| crystal | symmetry | case | method | remark | result |
|---|---|---|---|---|---|
| SnGe15 | P-42m, #111 | - | DFT (r2SCAN) | - | cell parameter a 5.734 angstrom; c 11.47 angstrom |
| ZrTi3N2 | Amm2 | - | r2SCAN+D3(BJ)-ATM+SOC | - | DOS near E_F (about ±0.4 eV) 0.484 states/eV per atom |
| Zn4RhZr5 | P4/mmm, #123 | - | DFT (r2SCAN) | - | cell parameter a 3.333 angstrom; c 16.39 angstrom; ρ 7.484 g/cm^3; mean nearest-neighbour distance 2.864 angstrom; shortest interatomic distance 2.838 angstrom |
| Sc3In3Ga2N8 | P2/m | neutral Sc vacancy (site 2 of 2), 32-atom cell, from the pure elements | DFT (LDA) | doubtful: it includes the strain energy of another functional's geometry | defect formation energy 8.05 eV |
| Zr3HfS8 | P2/m, #10 | 2D slab, number of layers: 1 | r2SCAN+D3(BJ) | doubtful | electron effective mass 0.52 m0 |
| LiNbO3-type ZnGeO3 | R3c, #161 | Se at the Ge position (Se_Ge), 1 out of 8 | DFT (r2SCAN) | - | ΔE_sub 4.81 eV |
| Nb5Si3 | Fmmm, #69 | Ge at the Si position (Ge_Si) (9-fold site), 1 out of 12 | DFT-PBEsol | - | DOS near E_F (about ±0.4 eV) 0.427 states/eV per atom |
| In5Ti2Zr | I4/mmm, #139 | neutral In vacancy defect (Vac_In) (next to 6 In, 4 Ti and 2 Zr), 32-atom supercell | DFT (LDA) | - | DOS near E_F (about ±0.4 eV) 0.687 states/eV per atom |
| HgCdO2 (11-20) | R-3m, #166 | 7.0 Å slab | DFT (r2SCAN) | - | surface energy per unit area 0.56 J/m² |
| Zr2Ir3PtSi4 | P-4m2 | neutral Zr vacancy, 30-atom cell, from the pure elements | PET-OMat-S (machine-learned potential) | - | defect formation energy 3.44 eV |
| SnGe5Se3Te3 | Cm, #8 | neutral native Sn interstitial (Sn_i), 36 atoms per supercell, pure elements as reference | rSCAN | doubtful: it includes the strain energy of another functional's geometry | defect formation energy 1.89 eV |
| CrCa2N3 (100) | P-1, #2 | 9.4 Å slab | TASK | - | valence band maximum below the vacuum level 2.02 eV |
| CdS | R3m | Se substituting for S (site 3 of 3), 1 in 12 | DFT (r2SCAN) | - | ΔE_sub 0.17 eV |
| GaZn7La2 | P-4m2, #115 | neutral La vacancy defect (Vac_La), 30 atoms per supercell, pure elements as reference | DFT (r2SCAN) | - | defect formation energy 3.96 eV |
| B20 CoSi | P213, #198 | vanadium at the Co position, 1 out of 16 | WC | doubtful: the moment doesn't fit the electron count, so bands are partly filled on this k-mesh | total spin moment per cell 2.662 μB; largest on-site spin moment 1.126 μB |
| CoNiSi2 | P21 | - | DFT (r2SCAN) | - | cell parameter a 4.410 angstrom; lattice parameter b 4.416 angstrom; c 4.419 angstrom; ρ 6.706 g/cm^3; mean nearest-neighbour distance 2.312 angstrom; ∠(a, c) of the conventional cell 90.25 deg |